Simulation summary

With r2SCAN meta-GGA, we obtain for Sr2BiSbO6 in C2/m a cell volume per atom of 14.8 Å^3/atom.